Computed values

1. perovskite CaTiO3 supercell of 8 formula units with 1 Ti replaced by In and another 1 by Ta, most stable configuration found, fully relaxed cell, P1 symmetry: DFT-PBEsol (remark: not checked against measurements) frequency of the lowest optical mode at Γ in the 40-atom cell without LO-TO splitting 75 cm⁻¹, highest optic-mode wavenumber at the Brillouin-zone centre (cell of 40 atoms, LO–TO splitting omitted) 825 cm⁻¹
2. anatase polymorph of TiO2 with 1 Lu and 1 Ta incorporated substitutionally at Ti sites for every 16 formula units, lowest-energy configuration found, zero stress, space group Pm: DFT-PBEsol (remark: not checked against measurements) frequency of the lowest optical mode at Γ in the 48-atom cell without LO-TO splitting 39 cm⁻¹, highest optic-mode wavenumber at the Brillouin-zone centre (cell of 48 atoms, LO–TO splitting omitted) 890 cm⁻¹